[r²SCAN+rVV10] monoclinic ZrAs2O5 (C2/c): volume = 14 Å³/atom
[r²SCAN+rVV10] Te2Br (C2/m): shear modulus = 9 GPa, Young's modulus = 24 GPa
[r²SCAN+U] triclinic ReMo3O12 (P1): formation energy = -1.9 eV/atom
[r²SCAN+rVV10] orthorhombic ZnY2As2Se (Pnma): density = 5.68 g/cm³, energy above competing phases = 80 meV/atom, cohesive energy = 4.62 eV/atom
[r²SCAN+rVV10] trigonal In2CoCuSe5 (P-3): density = 5.75 g/cm³, energy above competing phases = 130 meV/atom, cohesive energy = 3.50 eV/atom, states at Fermi level = 0.16 per eV per atom
[PBEsol+DMFT at 600 K with no U on the anions] orthorhombic Co3CaO6 (Cmcm), double counting: following, bands: pbesol, kelvin: 600: magnetic ions' share of the states at the poorer edge of the gap by DMFT, taken as 0 if there is no gap or a wide band sets it = 0.00 %
[DFT-HSE06] tetragonal ScMnN2 (I41/amd): theoretical least direct gap = 2.02 eV, density = 5.03 g/cm³
[DFT-r2SCAN] monoclinic Al3Ti5Ba (P21/c): magnetic moment = 0.0 μB/atom